Compound & Space group & Case & Method & Remark & Maximum PF/τ at 300 K [×10¹⁰ W/(m K² s)] & Maximum PF/τ at 600 K [×10¹⁰ W/(m K² s)] & Maximum PF/τ at 900 K [×10¹⁰ W/(m K² s)] \\
\hline
In3TlF10 & No. 51 & p-type conduction & r2SCAN + SOC & The holes are so heavy that they may hop rather than move in bands, which the calculation assumes & 12 & 18 & 20 \\
Ti3O5(OH)2 & C2/m & electrons & r2SCAN + SOC & - & 10 & 17 & 18 \\